Calculated properties

Task: estimate the r2SCAN+rVV10 result for the reaction O-H* + Mn(iPr-amd)2 → O-Mn(iPr-amd)* + HiPr-amd (first ligand exchange; iPr-amd = N,N'-diisopropylacetamidinato) on hydroxylated (-111) surface of monoclinic HfO2, bearing 2.3 terminal and 2.3 bridging OH groups per square nanometre (1.31 nm² cell).
Answer: length of the new Mn-O bond in the product 1.87 Å